compound; symmetry; system; functional; remark; highest phonon wavenumber at q = 0 (without LO–TO splitting) [cm^-1]
ScRhTe; F-43m; +1.5% biaxial strain in the (001) plane; DFT-PBEsol; without LO-TO splitting; 230